Computed values

formula, case, method, remark, binding energy (positive if bound) relative to 2 separate atoms of interstitial H 5.1 Å into the GaN (Fermi level at mid-gap of GaN) [eV]
a Ga vacancy with added 2 H near the interface of Al2SiO5 on GaN(0001), "3.5 Å into the GaN from interface 1, the Ga face, (0001), of GaN against Al2SiO5", r²SCAN, one site in one model; the defect moves or rebonds away from this site; includes a wider rearrangement of the stack; not checked against measurements, 6.76